DFT results

## Pb1 S2 Se2 Si1 [C2]
GGA-PBEsol results
remark: doubtful: the gap is so narrow that the bands may be inverted
average electron effective mass: 0.39 m0

## SnPbGe3Si3 [Pm]
HSE results
remark: doubtful: the gap is so narrow that the bands may be inverted
average electron effective mass: 0.05 m0

## Bi1 In1 O6 Sb2 [Pc]
r²SCAN results
average electron effective mass: 0.64 m0

## Na3 Se4 Ta1 [I4̄2m]
HISS results
average electron effective mass: 0.95 m0

## CsMg4As3 [P4/mmm]
PBEsol+D3(BJ) results
remark: doubtful
average electron effective mass: 0.32 m0

## H1 Lu1 O1 Se1 [P2₁/m]
r2SCAN+D3(BJ) results
average electron effective mass: 1.35 m0

## Br3 Cl4 I1 N4 [P1̄]
HSE06+D3(BJ) results
average electron effective mass: 1.95 m0

## BeCdHg2Te4 [P-42m]
GGA-PBEsol results
average electron effective mass: 0.04 m0